Simulation summary

r²SCAN+rVV10 gives the point defect Pd_Rh in Hf2RuRh [Fm-3m, #225] (1 in 8) a density of states within about 0.4 eV of the Fermi level of 0.674 states/eV per atom.
PET-OMAD-S (machine-learned potential) predicts that the point defect V_B^{×} in TiMoB4 [P6/mmm, #191] (24-atom cell, from the pure elements) has a formation energy of 1.0 eV.